MgCdZn2O4 (R3m), +2% uniaxial strain along [0001] / r²SCAN / volume per atom 13.0 Å^3/atom
Fe2HfIn (P4/mmm) / LDA (VWN) / electronic density of states near the Fermi level (within about 0.2 eV) 1.137 states/eV per atom / mean carrier speed at the Fermi energy 1.660 10⁵ m/s / spin polarization P close to the Fermi level -73.37 % / largest on-site spin moment 0.563 Bohr magnetons
GaI3Na2 (C2/c) / PBEsol (remark: doubtful) / me* 0.44 m0
IrCo6Pt5 (Cmmm) / HSE12 / net magnetization 1.36 μ_B/atom
chalcopyrite silver aluminum diselenide, uniaxial strain ∥ [001]: -0.5% / WC / strain energy 0.056 meV per atom / stress along the uniaxial loading direction (positive for tension) -0.146 GPa
Se (elemental selenium) (C2221), uniaxial strain ∥ [100]: +1% / PET-OMat-S+D3(BJ) (machine-learned potential) (remark: doubtful: it relaxed to a cell whose proportions differ from the given one's by over 8%) / strain energy 0.666 meV per atom / stress along the uniaxial loading direction (positive for tension) 0.655 GPa
RbNaAg2Se2 (C2/m) / PBEsol / me* 0.57 m0
Al5CsS8 (C2/m) / r²SCAN / mean distance between the Al site and its first-shell neighbors 2.416 Å
GeMnTa (P-62m) / WC / net magnetization 0.22 μ_B/atom
C6FeP6Sn2 (P-31m) / r2SCAN+rVV10 / incompressibility 28 GPa
Pd12CoSn3 (P4/mmm) / r²SCAN / electronic density of states near the Fermi level (within about 0.4 eV) 0.548 states/eV per atom / spin polarization P close to the Fermi level -8.23 % / largest on-site spin moment 2.336 Bohr magnetons
C2H4P4 (Cc) / HSE06+D3(BJ) / theoretical bandgap 1.83 eV